First-principles data

crystal; system; method; net atomic charge of the aluminum centre from intrinsic atomic orbitals [e]; intrinsic atomic orbital (IAO) charge of the departing antimony [e]
the intermediate in the aqueous cleavage of the Al-Sb bond of Al(OH)2(H2O)-SbH2 (a cluster model of AlSb) by acid hydrolysis with H3O⁺; "3 further explicit waters, etchant at 1 mol/L, hydrolysis; at this point: with the bond broken and no new group other than water on the metal"; ωB97M-V/SMD//B3LYP-D4; 1.66; -0.38